Calculated properties

1. substitutional chlorine impurity (Cl_O) in an amorphous oxide of Ga and Zn in the atomic ratio 1:2, O site, original bond lengths 1.92 Å (Ga) and 1.96, 1.99, 2.09 Å (Zn): HISS (remark: a learned potential made the glass; not checked against measurements; one site in one model; includes a lasting rearrangement of the glass) reaction energy of filling the O vacancy (negative if favourable) (from ½Cl2, charge 0 when empty and +1 when filled, Fermi level at the conduction band minimum) -1.56 eV, reaction energy of filling the O vacancy (negative if favourable) (from ½Cl2, charge +2 when empty and +1 when filled, Fermi level at the conduction band minimum) -3.00 eV
2. nitrogen-on-oxygen substitutional defect in amorphous indium-gallium-zinc oxide (In:Ga:Zn molar ratio of 3:2:1), O site, original bond lengths 1.97 Å (Ga) and 2.12, 2.19, 2.22 Å (In): r2SCAN (remark: a learned potential made the glass; not checked against measurements, and a related check on crystals missed; one site in one model) reaction energy of filling the O vacancy (negative if favourable) (from ½N2, charge 0 when empty and -1 when filled, Fermi level at the conduction band minimum) 0.57 eV, reaction energy of filling the O vacancy (negative if favourable) (from ½N2, charge +2 when empty and -1 when filled, Fermi level at the conduction band minimum) 1.06 eV
3. nitrogen substituting for oxygen in amorphous InGaZnO4 generated with a cooling rate of 3 K/ps, O site, original bond lengths 1.98 Å (Zn) and 2.15, 2.17, 2.19 Å (In): DD-PBE0 (remark: a learned potential made the glass; not checked against measurements, and a related check on crystals missed; one site in one model) reaction energy of filling the O vacancy (negative if favourable) (from ½N2, charge 0 when empty and -1 when filled, Fermi level at the conduction band minimum) -0.15 eV, reaction energy of filling the O vacancy (negative if favourable) (from ½N2, charge +2 when empty and -1 when filled, Fermi level at the conduction band minimum) -0.34 eV
4. chlorine-on-oxygen substitutional defect in amorphous indium-gallium-zinc oxide (In:Ga:Zn molar ratio of 1:1:4), at an O site with original bond lengths of 1.85 and 1.85 Å (Ga–O) and 1.92 Å (Zn–O): HISS (remark: a learned potential made the glass; not checked against measurements; one site in one model) reaction energy of filling the O vacancy (negative if favourable) (from ½Cl2, charge 0 when empty and +1 when filled, Fermi level at the conduction band minimum) -1.89 eV, reaction energy of filling the O vacancy (negative if favourable) (from ½Cl2, charge +2 when empty and +1 when filled, Fermi level at the conduction band minimum) -2.76 eV
5. F on O's site in amorphous In-Ga-Zn oxide (In:Ga:Zn = 1:3:6), at an O site originally bonded to Ga at 1.83 Å, Zn at 2.04 Å, In at 2.13 Å: DD-PBE0 (remark: a learned potential made the glass; not checked against measurements; one site in one model) reaction energy of filling the O vacancy (negative if favourable) (from ½F2, charge 0 when empty and +1 when filled, Fermi level at the conduction band minimum) -4.06 eV, reaction energy of filling the O vacancy (negative if favourable) (from ½F2, charge +2 when empty and +1 when filled, Fermi level at the conduction band minimum) -4.84 eV
6. substitutional nitrogen impurity (N_O) in an amorphous oxide of Ga and Zn in the atomic ratio 1:5, oxygen position formerly bound to one gallium (1.81 Å) and two zinc atoms (1.86, 1.92 Å): HISS (remark: a learned potential made the glass; not checked against measurements, and a related check on crystals missed; one site in one model) reaction energy of filling the O vacancy (negative if favourable) (from ½N2, charge 0 when empty and -1 when filled, Fermi level at the conduction band minimum) 0.06 eV, reaction energy of filling the O vacancy (negative if favourable) (from ½N2, charge +2 when empty and -1 when filled, Fermi level at the conduction band minimum) -0.58 eV
7. F on O's site in amorphous In-Ga-Zn oxide (In:Ga:Zn = 1:1:2), at an O site originally bonded to In at 2.04 Å, Zn at 2.07 Å, Zn at 2.10 Å, In at 2.17 Å: HSE06 (remark: a learned potential made the glass; not checked against measurements; one site in one model) reaction energy of filling the O vacancy (negative if favourable) (from ½F2, charge 0 when empty and +1 when filled, Fermi level at the conduction band minimum) -3.52 eV, reaction energy of filling the O vacancy (negative if favourable) (from ½F2, charge +2 when empty and +1 when filled, Fermi level at the conduction band minimum) -4.85 eV
8. nitrogen-on-oxygen substitutional defect in amorphous indium-gallium-zinc oxide (In:Ga:Zn molar ratio of 1:2:1), local environment of the original O: Ga–O 1.95 and 1.98 Å, Zn–O 2.03 Å, In–O 2.16 Å: HSE06 (remark: a learned potential made the glass; not checked against measurements, and a related check on crystals missed; one site in one model) reaction energy of filling the O vacancy (negative if favourable) (from ½N2, charge 0 when empty and -1 when filled, Fermi level at the conduction band minimum) -0.18 eV, reaction energy of filling the O vacancy (negative if favourable) (from ½N2, charge +2 when empty and -1 when filled, Fermi level at the conduction band minimum) -0.60 eV
9. substitutional chlorine impurity (Cl_O) in an amorphous oxide of Ga and Zn in the atomic ratio 2:1, in place of an O atom that had three Ga nearest neighbors at 1.84, 1.86 and 1.87 Å: DD-PBE0 (remark: a learned potential made the glass; not checked against measurements; one site in one model) reaction energy of filling the O vacancy (negative if favourable) (from ½Cl2, charge 0 when empty and +1 when filled, Fermi level at the conduction band minimum) -0.23 eV, reaction energy of filling the O vacancy (negative if favourable) (from ½Cl2, charge +2 when empty and +1 when filled, Fermi level at the conduction band minimum) -3.08 eV
10. substitutional nitrogen impurity (N_O) in an amorphous oxide of In and Zn in the atomic ratio 1:3, at the oxygen position bound to zinc at 1.98, 2.03 and 2.04 Å and to indium at 2.06 Å before defect formation: HISS (remark: a learned potential made the glass; not checked against measurements, and a related check on crystals missed; one site in one model) reaction energy of filling the O vacancy (negative if favourable) (from ½N2, charge 0 when empty and -1 when filled, Fermi level at the conduction band minimum) 0.63 eV, reaction energy of filling the O vacancy (negative if favourable) (from ½N2, charge +2 when empty and -1 when filled, Fermi level at the conduction band minimum) 0.70 eV
11. Cl on O's site in amorphous In-Ga-Zn oxide (In:Ga:Zn = 10:1:1), at an O site originally bonded to In at 2.15 Å, In at 2.15 Å, In at 2.21 Å, In at 2.21 Å: r2SCAN (remark: a learned potential made the glass; not checked against measurements; one site in one model) reaction energy of filling the O vacancy (negative if favourable) (from ½Cl2, charge 0 when empty and +1 when filled, Fermi level at the conduction band minimum) -1.55 eV, reaction energy of filling the O vacancy (negative if favourable) (from ½Cl2, charge +2 when empty and +1 when filled, Fermi level at the conduction band minimum) -1.45 eV
12. N on O's site in amorphous In-Zn oxide (In:Zn = 2:1), at an O site originally bonded to In at 2.09 Å, In at 2.09 Å, In at 2.12 Å: HISS (remark: a learned potential made the glass; not checked against measurements, and a related check on crystals missed; one site in one model; includes a lasting rearrangement of the glass) reaction energy of filling the O vacancy (negative if favourable) (from ½N2, charge 0 when empty and -1 when filled, Fermi level at the conduction band minimum) 1.21 eV, reaction energy of filling the O vacancy (negative if favourable) (from ½N2, charge +2 when empty and -1 when filled, Fermi level at the conduction band minimum) 1.85 eV
13. substitutional nitrogen impurity (N_O) in an amorphous oxide of In and Ga in the atomic ratio 1:2, at an O site with original bond lengths of 1.81 and 1.86 Å (Ga–O) and 2.06 Å (In–O): r2SCAN (remark: a learned potential made the glass; not checked against measurements, and a related check on crystals missed; one site in one model) reaction energy of filling the O vacancy (negative if favourable) (from ½N2, charge 0 when empty and -1 when filled, Fermi level at the conduction band minimum) 0.52 eV, reaction energy of filling the O vacancy (negative if favourable) (from ½N2, charge +2 when empty and -1 when filled, Fermi level at the conduction band minimum) -0.07 eV
14. Cl on O's site in amorphous In-Ga-Zn oxide (In:Ga:Zn = 5:1:3), mean over sites: r2SCAN (remark: a learned potential made the glass; not checked against measurements; the sites that gave a value needn't be typical) reaction energy of filling the O vacancy (negative if favourable) (from ½Cl2, charge 0 when empty and +1 when filled, Fermi level at the conduction band minimum) -1.93 eV, reaction energy of filling the O vacancy (negative if favourable) (from ½Cl2, charge +2 when empty and +1 when filled, Fermi level at the conduction band minimum) -1.00 eV
15. substitutional nitrogen impurity (N_O) in an amorphous oxide of In and Zn in the atomic ratio 1:2, site-averaged value: HSE06 (relaxed in HSE06) (remark: a learned potential made the glass; not checked against measurements, and a related check on crystals missed) reaction energy of filling the O vacancy (negative if favourable) (from ½N2, charge 0 when empty and -1 when filled, Fermi level at the conduction band minimum) 1.07 eV, reaction energy of filling the O vacancy (negative if favourable) (from ½N2, charge +2 when empty and -1 when filled, Fermi level at the conduction band minimum) 1.19 eV
16. N on O's site in amorphous In-Ga-Zn oxide (In:Ga:Zn = 1:4:1), at an O site originally bonded to Ga at 1.83 Å, Ga at 1.87 Å, Ga at 1.97 Å: HISS (remark: a learned potential made the glass; not checked against measurements, and a related check on crystals missed; one site in one model) reaction energy of filling the O vacancy (negative if favourable) (from ½N2, charge 0 when empty and -1 when filled, Fermi level at the conduction band minimum) -1.43 eV, reaction energy of filling the O vacancy (negative if favourable) (from ½N2, charge +2 when empty and -1 when filled, Fermi level at the conduction band minimum) -2.75 eV
17. substitutional fluorine impurity (F_O) in an amorphous oxide of In and Zn in the atomic ratio 5:1, oxygen position formerly bound to one zinc (1.90 Å) and two indium atoms (2.09, 2.22 Å): HSE06 (remark: a learned potential made the glass; not checked against measurements; one site in one model) reaction energy of filling the O vacancy (negative if favourable) (from ½F2, charge 0 when empty and +1 when filled, Fermi level at the conduction band minimum) -6.47 eV, reaction energy of filling the O vacancy (negative if favourable) (from ½F2, charge +2 when empty and +1 when filled, Fermi level at the conduction band minimum) -3.47 eV
18. substitutional fluorine impurity (F_O) in an amorphous oxide of In and Ga in the atomic ratio 1:5, in place of an O atom that had three Ga nearest neighbors at 1.85, 1.85 and 1.89 Å: r2SCAN (remark: a learned potential made the glass; not checked against measurements; one site in one model) reaction energy of filling the O vacancy (negative if favourable) (from ½F2, charge 0 when empty and +1 when filled, Fermi level at the conduction band minimum) -4.45 eV, reaction energy of filling the O vacancy (negative if favourable) (from ½F2, charge +2 when empty and +1 when filled, Fermi level at the conduction band minimum) -4.73 eV
19. substitutional fluorine impurity (F_O) in an amorphous oxide of Ga and Zn in the atomic ratio 1:1, O site, original bond lengths 1.83 Å (Ga) and 1.97, 2.07, 2.31 Å (Zn): r2SCAN (remark: a learned potential made the glass; not checked against measurements; one site in one model) reaction energy of filling the O vacancy (negative if favourable) (from ½F2, charge 0 when empty and +1 when filled, Fermi level at the conduction band minimum) -4.46 eV, reaction energy of filling the O vacancy (negative if favourable) (from ½F2, charge +2 when empty and +1 when filled, Fermi level at the conduction band minimum) -5.86 eV
20. chlorine-on-oxygen substitutional defect in amorphous indium-gallium-zinc oxide (In:Ga:Zn molar ratio of 4:1:1), on the site of a host O formerly bound to In (2.12 Å), In (2.15 Å), In (2.17 Å) and In (2.20 Å): r2SCAN (remark: a learned potential made the glass; not checked against measurements; one site in one model) reaction energy of filling the O vacancy (negative if favourable) (from ½Cl2, charge 0 when empty and +1 when filled, Fermi level at the conduction band minimum) -1.95 eV, reaction energy of filling the O vacancy (negative if favourable) (from ½Cl2, charge +2 when empty and +1 when filled, Fermi level at the conduction band minimum) -0.46 eV
21. substitutional fluorine impurity (F_O) in an amorphous oxide of In and Ga in the atomic ratio 1:1, in place of an O atom that had three In nearest neighbors at 2.05, 2.06 and 2.09 Å: DD-PBE0 (remark: a learned potential made the glass; not checked against measurements; one site in one model) reaction energy of filling the O vacancy (negative if favourable) (from ½F2, charge 0 when empty and +1 when filled, Fermi level at the conduction band minimum) -3.47 eV, reaction energy of filling the O vacancy (negative if favourable) (from ½F2, charge +2 when empty and +1 when filled, Fermi level at the conduction band minimum) -5.53 eV
22. chlorine-on-oxygen substitutional defect in amorphous indium-gallium-zinc oxide (In:Ga:Zn molar ratio of 1:3:2), O site, defect-free cell: d(O–Ga) = 1.85 Å, d(O–In) = 2.06, 2.12 Å, d(O–Zn) = 2.47 Å: HSE06 (relaxed in HSE06) (remark: a learned potential made the glass; not checked against measurements; one site in one model) reaction energy of filling the O vacancy (negative if favourable) (from ½Cl2, charge 0 when empty and +1 when filled, Fermi level at the conduction band minimum) -0.60 eV, reaction energy of filling the O vacancy (negative if favourable) (from ½Cl2, charge +2 when empty and +1 when filled, Fermi level at the conduction band minimum) -1.85 eV
23. fluorine-on-oxygen substitutional defect in amorphous indium-gallium-zinc oxide (In:Ga:Zn molar ratio of 2:1:1), O site, original bond lengths 1.98 Å (Zn) and 2.07, 2.15, 2.28 Å (In): HSE06 (relaxed in HSE06) (remark: a learned potential made the glass; not checked against measurements; one site in one model) reaction energy of filling the O vacancy (negative if favourable) (from ½F2, charge 0 when empty and +1 when filled, Fermi level at the conduction band minimum) -3.95 eV, reaction energy of filling the O vacancy (negative if favourable) (from ½F2, charge +2 when empty and +1 when filled, Fermi level at the conduction band minimum) -4.35 eV
24. N on O's site in amorphous In-Ga-Zn oxide (In:Ga:Zn = 2:1:2), at an O site originally bonded to Ga at 1.90 Å, Zn at 2.05 Å, Zn at 2.05 Å, Zn at 2.05 Å: HISS (remark: a learned potential made the glass; not checked against measurements, and a related check on crystals missed; one site in one model) reaction energy of filling the O vacancy (negative if favourable) (from ½N2, charge 0 when empty and -1 when filled, Fermi level at the conduction band minimum) -0.62 eV, reaction energy of filling the O vacancy (negative if favourable) (from ½N2, charge +2 when empty and -1 when filled, Fermi level at the conduction band minimum) -0.28 eV